First-principles data

* diamond (100) surface, initially bare with (2×1) symmetric dimers, with 1.0 × 10¹⁴ O atoms/cm² adsorbed, surface unit cell of 1.01 nm²: r²SCAN+rVV10 (remark: from a provisional projection; r2SCAN+rVV10's magnetism here may be an artefact) ⟨ICOHP⟩ of O–C bonds, added O bound to 2 C -10.51 eV, mean oxygen–carbon bond order (ICOBI) for added oxygen bound to 2 C 0.94